r2SCAN+rVV10 gives substitutional defect Ba_Mo in an unsupported 2H-MoS2 sheet one monolayer thick (remark: the same atoms are lower as another defect; a lower bound, as the guest's own compounds aren't counted; not checked against measurements) an E_form of the neutral defect, Mo-rich, Ba reference: bcc bulk of 5.36 eV and an E_form of the neutral defect, S-rich, Ba reference: bcc bulk of 2.59 eV.

rev-vdW-DF2 predicts that CN substituting for S in freestanding monolayer 2H-WS2 (remark: a lower bound, as the guest's own compounds aren't counted; not checked against measurements) has a charge-neutral formation energy, W-rich limit, C from graphite, N from the N2 molecule of 2.43 eV and a charge-neutral formation energy, S-rich limit, C from graphite, N from the N2 molecule of 3.68 eV.

rev-vdW-DF2 gives substitutional defect Ru_W in an unsupported 2H-WSe2 sheet one monolayer thick (remark: not checked against measurements) a zero-charge defect formation energy, elemental metal reservoirs hcp Ru and bcc W of 1.98 eV.

rev-vdW-DF2 predicts that the Mo vacancy–H adatom complex in freestanding monolayer 2H-MoSe2 (remark: a lower bound, as the guest's own compounds aren't counted; not checked against measurements) has an energy of formation when neutral, molybdenum-rich, taking hydrogen from H2 gas of 5.58 eV and an energy of formation when neutral, selenium-rich, taking hydrogen from H2 gas of 3.74 eV.